Calculated properties

Within Meep, on r2SCAN, Mn6Ni16Si7 G-phase is found to have a wire-grid polarisation extinction ratio for 365 nm light of 25.2 dB and a wire-grid polarizer transmittance at 365 nm of 66 %. TiMnAs2 [P-3m1] was studied in Meep, on r2SCAN, where its wire-grid polarisation extinction ratio for 365 nm light equals 28.6 dB and its wire-grid polarizer transmittance at 365 nm equals 65 %. Within Meep, on r2SCAN, PtZnGe [F-43m] is found to have a wire-grid polarisation extinction ratio for 365 nm light of 25.7 dB and a wire-grid polarizer transmittance at 365 nm of 66 %. Within Meep, on r2SCAN, La5Si3O [I4/mcm] is found to have a wire-grid polarisation extinction ratio for 365 nm light of 23.4 dB and a wire-grid polarizer transmittance at 365 nm of 65 %. Within Meep, on r2SCAN, LaZn9Al2 [I41/amd] is found to have a wire-grid polarisation extinction ratio for 365 nm light of 31.6 dB and a wire-grid polarizer transmittance at 365 nm of 75 %. Within Meep, on PBEsol, Re2N [P63/mmc] (gap: HSE06, wavelength: 365, period: 100, width: 30, height: 150) is found to have a wire-grid polarisation extinction ratio for 365 nm light of 58.4 dB and a wire-grid polarizer transmittance at 365 nm of 59 %. Within Meep, on r2SCAN, NaHg2In2 [I4/mmm] is found to have a wire-grid polarisation extinction ratio for 365 nm light of 24.0 dB and a wire-grid polarizer transmittance at 365 nm of 70 %. Within Meep, on r2SCAN, Ti4TaC4 [C2/m] is found to have a wire-grid polarisation extinction ratio for 365 nm light of 31.5 dB and a wire-grid polarizer transmittance at 365 nm of 65 %. Sc5Zn2Sb [Cmcm] (gap: HSE06, wavelength: 365, period: 100, width: 30, height: 150) was studied in Meep, on r2SCAN, where its wire-grid polarisation extinction ratio for 365 nm light equals 20.7 dB and its wire-grid polarizer transmittance at 365 nm equals 65 %. Within Meep, on r2SCAN with the gap of HSE06, YWB4 [Pbam] is found to have a wire-grid polarisation extinction ratio for 365 nm light of 35.4 dB and a wire-grid polarizer transmittance at 365 nm of 64 %. Within Meep, on r2SCAN, CaCu5-type YNi5 is found to have a wire-grid polarisation extinction ratio for 365 nm light of 23.5 dB and a wire-grid polarizer transmittance at 365 nm of 66 %. Within Meep, on r2SCAN+rVV10, TaRu2 [I4/mmm] is found to have a wire-grid polarisation extinction ratio for 365 nm light of 39.9 dB and a wire-grid polarizer transmittance at 365 nm of 68 %. LaSbTe [P4/nmm] was studied in Meep, on r2SCAN+rVV10, where its wire-grid polarisation extinction ratio for 365 nm light equals 29.8 dB and its wire-grid polarizer transmittance at 365 nm equals 65 %. ScPd4Al3 [R-3m] was studied in Meep, on r2SCAN, where its wire-grid polarisation extinction ratio for 365 nm light equals 20.0 dB and its wire-grid polarizer transmittance at 365 nm equals 65 %. Within Meep, on r2SCAN, Th2Hg [I4/mcm] is found to have a wire-grid polarisation extinction ratio for 365 nm light of 21.5 dB and a wire-grid polarizer transmittance at 365 nm of 67 %. Within Meep, on r2SCAN, Ba3NiO5 [I4/mcm] is found to have a wire-grid polarisation extinction ratio for 365 nm light of 2.5 dB and a wire-grid polarizer transmittance at 365 nm of 86 %.